formula	case	method	remark	Hf 4f7/2 binding energy shift relative to the substrate peak [eV]	Hf 4f7/2 BE shift from the substrate line (initial-state part only) [eV]	core-hole screening contribution to the Hf 4f7/2 BE shift relative to the substrate signal [eV]
fluorinated monoclinic HfO$_2$($\bar{1}$11) surface (18.3 F/nm²)	surface Hf atom (bonded to 4 F and 4 O; 2.2 Å below the adsorbate-free surface's top heavy atom) beside intact adsorbed XeF2, coverage 0.76 × 10¹⁴ cm⁻²	r²SCAN ΔSCF on r²SCAN+rVV10 geometries	its lab check passed, but had no case like this; the surface is metastable, as it has a lower form; a bond of the surface opens; less sure for a transition metal in a compound	0.99	0.65	0.34